DFT results

HSE06 run on In2Sc3YN6 (space group P3m1), neutral Sc_In (site 1 of 2), supercell size: 48 atoms finished: calculated maximum gap around the Fermi energy = 1.574 eV, calculated E_LUMO − E_HOMO = 1.574 eV
HSE06 run on Zn3S2Se (space group I-4m2), Cd_Zn (next to 4 S), on 1 of 15 sublattice sites finished: calculated maximum gap around the Fermi energy = 2.838 eV, calculated E_LUMO − E_HOMO = 2.838 eV